* tetragonal MoSi₂ (I4/mmm, tetragonal), (001) cleavage through a layer of substitutional Co on Mo sites, C11b-type structure, Co coverage 2.44 nm⁻² (1 per 4 in-plane primitive cells), neutral supercell, cut across a 1.33 Å interplanar gap, both faces Si-terminated: r2SCAN (remark: not checked against measurements) relaxed ΔW_sep per Co atom (bulk-to-surface E_seg, negative if embrittling) -1.71 eV, relative change in relaxed work of separation with respect to the pure crystal -13.6 %, relaxed W_sep (total for the two surfaces) 4.26 J m-2